DFT results

DFT-PBE gives In$_5$P$_3$AsSb (R3m) a volume of 29.0 Å³/atom.